Computed values

monoclinic CuMnSrTe3 (No. 11) by HSE => highest spin moment of any atom 4.346 μ_B
BaTaRhO6 (P312), (11-20) surface, 7.9 Å film by GGA-PBEsol => highest spin moment of any atom 0.318 μ_B
monoclinic B2Ba2NiO6(010) (No. 12), 7.9 Å thick film by HSE => highest spin moment of any atom 1.772 μ_B
NiF3, (11-20) film, about 10 Å thick by HSE03 => highest spin moment of any atom 0.946 μ_B
monoclinic Br6K2Os(110) (No. 12), 11.7 Å thick film by r²SCAN => highest spin moment of any atom 1.402 μ_B
tetragonal HfMoO4 (No. 141) by r2SCAN+rVV10 => highest spin moment of any atom 1.439 μ_B
rhombohedral C35Si34Zn (No. 146) by r2SCAN+rVV10 => highest spin moment of any atom 0.270 μ_B
monoclinic Al4O7Sr (No. 15), Se_{Al} (site 1 of 2), 1 of 8 replaced by HSE (remark: doubtful: the result may have an error that comes from the set-up or the analysis) => highest spin moment of any atom 0.219 μ_B
hexagonal Fe3GaSn2 (No. 191), neutral Ga_{Fe}, calculated in a cell of 36 atoms by r2SCAN+rVV10 => highest spin moment of any atom 2.549 μ_B
rhombohedral AmSb (No. 166) by GGA-PBEsol => highest spin moment of any atom 6.215 μ_B
rocksaline MgMoN2, La_{Mo}, 1 of 8 replaced by r²SCAN => highest spin moment of any atom 0.128 μ_B
tetragonal CoGa5Rh4(110) (No. 123), 6.3 Å thick film by HSE (remark: doubtful) => highest spin moment of any atom 1.794 μ_B
Ba2DyNbO6 (Fm-3m) by HSE => highest spin moment of any atom 4.902 μ_B
cubic Mg3Pr(110) (No. 225), 5.2 Å thick film by PBEsol+SOC => highest spin moment of any atom 2.135 μ_B, largest orbital moment magnitude on any atom 1.885 μ_B
alpha-OPb, Ru_{Pb}, 1 of 16 replaced by r2SCAN+rVV10 (remark: doubtful: differences from other cells or methods may come from unequal k-meshes, smearings or other settings) => highest spin moment of any atom 1.363 μ_B
rhombohedral AgBr6K2Ni(10-10) (No. 148), 6.3 Å thick film by HSE => highest spin moment of any atom 1.748 μ_B
tetragonal Cs4O4Rh (No. 87), F_{O}, 1 of 16 replaced by GGA-PBEsol (remark: not the ground state) => highest spin moment of any atom 1.355 μ_B
triclinic Cl3HMn (No. 2) by r2SCAN+rVV10 (remark: not the ground state) => highest spin moment of any atom 4.534 μ_B
hexagonal AlCu3Nb2(10-10) (No. 194), 4.3 Å thick film by r2SCAN+D3(BJ) (remark: doubtful: a missing or small moment may come from starting with too little spin, or none) => highest spin moment of any atom 0.000 μ_B
LaRuSbO6 (P312) by r²SCAN => highest spin moment of any atom 1.307 μ_B
monoclinic CaCl6Mn (No. 5) by r²SCAN => highest spin moment of any atom 2.994 μ_B
H4CoO2Br2 (C2/m) by DFT-LDA => highest spin moment of any atom 2.509 μ_B
Ra2TeF2 (I4/mmm), Sb substituting for Te, 1 in 5 by GGA-PBEsol (remark: doubtful: differences from other cells or methods may come from unequal k-meshes, smearings or other settings) => highest spin moment of any atom 0.225 μ_B
tetragonal BrEuH (No. 129) by mTASK => highest spin moment of any atom 6.782 μ_B
monoclinic O6Ta2V (No. 12) by LMBJ => highest spin moment of any atom 2.700 μ_B
tetragonal MnNi3 (No. 139), neutral Mn_{Ni} (site 2 of 2), calculated in a cell of 32 atoms by r²SCAN (remark: not the ground state) => highest spin moment of any atom 3.604 μ_B
orthorhombic I3Pu (No. 63), free-standing 2D crystal, 2 layers thick by rVV10+U => highest spin moment of any atom 5.124 μ_B
AuSiY, film with its surfaces parallel to the (001) planes, thickness ≈ 12 Å, indices referred to the ordered cell, Nd substituted for the outermost Y by GGA-PBEsol => highest spin moment of any atom 3.462 μ_B
Pr2SOTe (F222) by HSE => highest spin moment of any atom 1.904 μ_B
monoclinic Rb2Se5V(001) (No. 5), 14.8 Å thick film by HSE (remark: not the ground state) => highest spin moment of any atom 0.153 μ_B
TaNb2MoS8 (P-6m2), neutral S vacancy (site 4 of 4), 48-atom cell by r2SCAN+D3(BJ) => highest spin moment of any atom 0.496 μ_B
tetragonal Ru3Si2V (No. 123) by OFR2 (remark: doubtful) => highest spin moment of any atom 0.719 μ_B